First-principles data

We ran ωB97M-V/SMD//B3LYP-D4 with no outer waters on solution-phase [Hf(H2O)8]⁴⁺ in H2O (tetragonal antiprism in the singlet state) and found that its smallest Wiberg bond order among the Hf–OH2 bonds is 0.41 and its maximum hafnium–water bond order (Wiberg) is 0.44.